compound; space group; theory; remark; energy of mixing from CuGe4 and CuGa4 in the P3121 structure [meV/atom]
CuGa3Ge; P3121; HSE06; doubtful: it includes the strain energy of another functional's geometry; -31.42